compound; space group; case; theory; result
CoCO3; Pnma, #62; -; r2SCAN+U; "square root of the a-axis mean-square displacement of O at 298 K 0.097 angstrom; root mean square displacement (RMSD) of O along the crystallographic b axis at 298 K 0.081 angstrom; r.m.s. amplitude of thermal vibration of O along the c-axis at T = 298 K 0.086 angstrom"
LaNiIn; P-62m; -; DFT (r2SCAN); "Δa/a (%) per 1% ΔV/V 0.38; percentage change in lattice constant c for a volume change of 1% 0.23"
Ca3Sc2Ge3O12 garnet; -; -; DFT (r2SCAN); "first moment of the normalized calcium partial phonon density of states 215 cm-1; first moment of the normalized scandium partial phonon density of states 297 cm-1; first moment of the normalized germanium partial phonon density of states 299 cm-1; first moment of the normalized oxygen partial phonon density of states 455 cm-1"
chalcopyrite ZnGeAs2; I-42d; -; DFT (r2SCAN); "(∂Eg/∂T)_V at 300 K -0.18 meV/K; zero-point vibrational correction to the bandgap without lattice expansion -25 meV; phonon-induced band gap shift at 300 K (fixed lattice, including zero-point motion) -64 meV"
CrPSeS3; C2/m, #12; at a temperature of 300 K; r2SCAN+rVV10; "intragrain lattice thermal conductivity along a for a grain size of 100 nm 7.9 W/(m K); grain-interior phonon thermal conductivity parallel to b at 100 nm grain size 5.3 W/(m K); intragrain lattice thermal conductivity along c for a grain size of 100 nm 0.97 W/(m K)"
Ho2Pd2Pb; P4/mbm, #127; -; DFT (r2SCAN); "free-carrier plasma frequency 4.4 eV; RMS Fermi speed 0.59 ×10⁶ m/s; density of states at the Fermi level for both spins 0.48 per eV per atom; EPC constant λ 0.40; λtr 0.45; phonon energy at which the cumulative transport electron-phonon coupling reaches half its total 8.9 meV"
monoclinic Sr2CoWO6; -; -; r2SCAN+U; "square root of the a-axis mean-square displacement of W at 298 K 0.058 angstrom; root mean square displacement (RMSD) of W along the crystallographic b axis at 298 K 0.058 angstrom; r.m.s. amplitude of thermal vibration of W along the c-axis at T = 298 K 0.060 angstrom; square root of the a-axis mean-square displacement of O at 298 K 0.089 angstrom; root mean square displacement (RMSD) of O along the crystallographic b axis at 298 K 0.094 angstrom; r.m.s. amplitude of thermal vibration of O along the c-axis at T = 298 K 0.092 angstrom"
ZnGa4As4S; R3m; -; DFT (r2SCAN); "shortest Ga–S bond length 2.32 angstrom; shortest Zn–As bond length 2.41 angstrom; shortest Ga–As bond length 2.43 angstrom"
Nb7B4C4; Immm, #71; -; DFT (r2SCAN); "Δa/a (%) per 1% ΔV/V 0.32; percentage b-axis strain at 1% volumetric strain 0.33; percentage change in lattice constant c for a volume change of 1% 0.35"
Cu6TaNbS8; P-4m2; at 600 K; DFT (r2SCAN); "κ_lat (a axis) 1.8 W/(m K); LTC along the b-axis 1.8 W/(m K); phonon thermal conductivity parallel to c 1.9 W/(m K)"
ZnV3O8; Iba2; -; r2SCAN+U; "ω_max 1015 cm-1; average phonon frequency 404 cm-1; Debye temperature from the mean phonon frequency 774 K; widest phononic band gap 46 cm-1; ZPE 75.1 meV per atom; cV(298 K) 0.628 J/(g K)"
chalcopyrite TlCuSe2; -; -; DFT (r2SCAN); "shortest Cu–Se bond length 2.41 angstrom; shortest Tl–Se bond length 2.72 angstrom"
AuCrSe4; P2/m, #10; -; DFT (r2SCAN); "square root of the a-axis mean-square displacement of Se at 298 K 0.097 angstrom; root mean square displacement (RMSD) of Se along the crystallographic b axis at 298 K 0.087 angstrom; r.m.s. amplitude of thermal vibration of Se along the c-axis at T = 298 K 0.098 angstrom"
Bi2MgPtO6; P2_1/c, #14; -; DFT (r2SCAN); "ω_max 641 cm-1; average phonon frequency 317 cm-1; Debye temperature from the mean phonon frequency 608 K; widest phononic band gap 18 cm-1; ZPE 59.0 meV per atom; cV(298 K) 0.273 J/(g K)"
KLa2NbO6; C2/m, #12; at a temperature of 300 K; DFT (r2SCAN); "50% thermal conductivity accumulation frequency 53 cm-1; 90% thermal conductivity accumulation frequency 155 cm-1"
brownmillerite Sr2Fe2O5; Pbcm, #57; -; r2SCAN+U and HSE06; highest polar longitudinal optical phonon frequency 715 cm-1
rocksalt SrTe; Fm-3m, #225; -; r2SCAN and r2SCAN+rVV10; low-frequency dielectric constant 10.2
Cs2NaErF6; Fm-3m; -; DFT (r2SCAN); "lattice vibrational free energy at 50 K 34 meV per atom; lattice vibrational free energy at 100 K 29 meV per atom; lattice vibrational free energy at 200 K 9 meV per atom; lattice vibrational free energy at 298 K -22 meV per atom; lattice vibrational free energy at 600 K -158 meV per atom; lattice vibrational free energy at 1000 K -397 meV per atom"
ordered MgSn0.5Ge0.5N2; Pmn2_1, #31; electron carriers; HSE06 with spin–orbit coupling; "S (900 K, doping 1e+18 cm⁻³) -443 uV/K; S (900 K, doping 1e+19 cm⁻³) -250 uV/K; S (900 K, doping 1e+20 cm⁻³) -94 uV/K"
InCr(BF4)F2; P1, #1; -; r2SCAN+U and HSE06; highest polar longitudinal optical phonon frequency 1189 cm-1
K2Zn2Si8O19; C2; -; DFT (r2SCAN); "average on-site harmonic force constant for potassium 36 N/m; average on-site harmonic force constant for zinc 197 N/m; average on-site harmonic force constant for silicon 776 N/m; average on-site harmonic force constant for oxygen 376 N/m"
Li2PtIn; F-43m, #216; -; DFT (r2SCAN); "free-carrier plasma frequency 7.2 eV; RMS Fermi speed 0.96 ×10⁶ m/s; density of states at the Fermi level for both spins 0.34 per eV per atom; EPC constant λ 0.41; λtr 0.41; phonon energy at which the cumulative transport electron-phonon coupling reaches half its total 7.8 meV"
Na2TeO4; Pbcn, #60; at a temperature of 300 K; DFT (r2SCAN); "50% thermal conductivity accumulation frequency 71 cm-1; 90% thermal conductivity accumulation frequency 406 cm-1"
RbCaBr3; Pnma, #62; -; r2SCAN and r2SCAN+rVV10; "optical permittivity ε_opt 2.86; phonon contribution to the static permittivity 3.55; index of refraction 1.69; birefringence 0.006; optical reflectivity at photon energies below Eg 0.066; electronic polarizability volume 15.6 Å³ per formula unit"
InMoO4; Cmmm; -; r2SCAN+U; "ω_max 828 cm-1; maximum longitudinal phonon frequency at the Gamma point 820 cm-1; average phonon frequency 365 cm-1; Debye temperature from the mean phonon frequency 699 K; widest phononic band gap 0 cm-1; ZPE 67.8 meV per atom"
SmMnSbO; P4/nmm, #129; at a temperature of 600 K; DFT (r2SCAN); "intragrain lattice thermal conductivity along a for a grain size of 100 nm 2.8 W/(m K); grain-interior phonon thermal conductivity parallel to b at 100 nm grain size 2.8 W/(m K); intragrain lattice thermal conductivity along c for a grain size of 100 nm 0.88 W/(m K)"
chalcopyrite Ga0.5Al0.5N; -; -; DFT (r2SCAN); cV(298 K) 0.518 J/(g K)
Ba3NiON2; P4/mmm, #123; -; DFT (r2SCAN); "lattice vibrational free energy at 50 K 38 meV per atom; lattice vibrational free energy at 100 K 33 meV per atom; lattice vibrational free energy at 200 K 13 meV per atom; lattice vibrational free energy at 298 K -18 meV per atom; lattice vibrational free energy at 600 K -152 meV per atom; lattice vibrational free energy at 1000 K -388 meV per atom"
Mn2CrTaO6; R3; -; r2SCAN+U; "average on-site harmonic force constant for manganese 137 N/m; average on-site harmonic force constant for chromium 331 N/m; average on-site harmonic force constant for tantalum 461 N/m; average on-site harmonic force constant for oxygen 208 N/m"
In2TeS2; I4_1md, #109; Te 3d core-level photoemission, reference: NiTe2, in space group 164; DFT (r2SCAN); "BE relative to the VBM 571.83 eV; BE shift -0.79 eV; initial-state shift -1.92 eV; final-state relaxation component of ΔBE 1.13 eV"
perovskite KCuF3; I4/mcm, #140; -; r2SCAN and HSE06; "frequency of the strongest IR mode 492 cm-1; integrated intensity of the strongest infrared absorption band 338 km/mol; total IR intensity 983 km/mol; highest polar longitudinal optical phonon frequency 565 cm-1"
ordered BeSn0.5Ge0.5P2; I-4, #82; -; r2SCAN with spin–orbit coupling; "intrinsic carrier density at 600 K 7.4e+14 cm^-3; intrinsic carrier density at 900 K 6.6e+16 cm^-3"